Q: What does r2SCAN+rVV10 give for ordered MgIn0.2Al1.8Te4 (#82)?
A: The shear modulus G is 17 GPa and the Young's modulus is 43 GPa.

Q: What does r2SCAN+rVV10 give for Ge1 Li1 (#86)?
A: The magnetic moment per atom is 0.0 μ_B/atom.

Task: estimate the r2SCAN+rVV10 result for Ba2 O12 Sb2 Sr2 Ti1 Zn1 (#148).
Answer: V/N 13 A^3/atom

Task: estimate the r2SCAN result for Cu1 Ni17 Se3 Sn4 Te1 (#99).
Answer: formation energy -0.2 eV per atom

Task: estimate the r2SCAN result for B1 In1 O2 (#76).
Answer: formation energy -1.9 eV per atom

Q: What does HSE06 give for Rh2 Si3 Te3 (#7)?
A: The calculated lowest direct bandgap is 0.63 eV.

Task: estimate the r2SCAN result for B-type Dy2O3.
Answer: formation energy -3.9 eV per atom
Experiment gives Dy2O3 (Ia-3) a formation enthalpy of -1871 kJ/mol, or -3.878 eV/atom.

Task: estimate the r2SCAN+rVV10 result for Br1 Cd1 P1 Zn1 (#33).
Answer: formation energy -0.5 eV per atom

Task: estimate the HSE06 result for Al2 Cd1 Cs1 Ga3 Se9 Te3 Zn3 (#1).
Answer: calculated lowest direct bandgap 2.55 eV and calculated electronic band gap Eg with SOC included 2.41 eV

Q: What does r2SCAN give for O1 Sc1 Zr3 (#221)?
A: The shear modulus G is 63 GPa and the Young's modulus is 160 GPa.

Task: estimate the r2SCAN result for a neutral O vacancy in Li3Mn3O8 (P4332) (O-rich).
Answer: formation energy E_f 1.0 eV

Q: What does r2SCAN give for Cs1 O6 Rh3 (#12)?
A: The formation energy is -1.1 eV per atom.

Q: What does HSE06 give for N8 Si5 Sr2 (#62)?
A: The calculated lowest direct bandgap is 4.59 eV.
Experiment gives N8 Si5 Sr2 (Pmn21) an optical gap of 4.4 eV (approximate, reflection spectrum).

Q: What does r2SCAN give for the V_N (q = 0) defect in N4 Na1 Si6 (#9)?
A: The ΔM_tot per vacancy is 0.00 Bohr magnetons.

Q: What does r2SCAN+rVV10 give for the (11-22) surface of Sc2Ta2W3Re2 (P-3m1)?
A: The surface energy σ is 3.1 J/m2.

Q: What does HSE06 give for Al1 C4 Ru12 Zr3 (#123)?
A: The energy above the lowest-energy combination of other phases is 22 meV atom⁻¹.

Q: What does r2SCAN give for Ba2 Fe1 O6 Ti1 (#139)?
A: The magnetic moment per atom is 0.0 μ_B/atom.

Q: What does r2SCAN+rVV10 give for PbTiI6 (P-31c)?
A: The V/N is 40 A^3/atom.

Task: estimate the HSE06+D3 result for Cd1 Cl1 F1 (#166).
Answer: formation energy -1.8 eV per atom

Task: estimate the r2SCAN result for a Ni2 O7 Tb2(111) slab (#227) (no spin) (remark: may be polar).
Answer: surface energy σ 1.4 J/m2

Q: What does r2SCAN give for Ca1 Co1 Si2 (#57)?
A: The calculated density is 3.92 g/cm3, the energy above the lowest-energy combination of other phases is 25 meV atom⁻¹, the cohesive energy (E_coh) is 4.56 eV per atom and the density of states at the Fermi level is 0.41 per eV per atom.

Q: What does r2SCAN+rVV10 give for Al2 As6 Ca5 (#55)?
A: The calculated density is 3.80 g/cm3, the energy above the lowest-energy combination of other phases is -3 meV atom⁻¹ and the cohesive energy (E_coh) is 4.04 eV per atom.

Q: What does r2SCAN give for Hf4 N4 Sb1 Te1 (#164)?
A: The formation energy is -1.5 eV per atom.

Q: What does the study of a defect (r2SCAN, against HSE06's band edges) give for interstitial H in Cu2ZnSiS4 (Pmn21)?
A: The defect formation enthalpy at mid-gap EF under the growth conditions most favourable to the defect is 1.94 eV.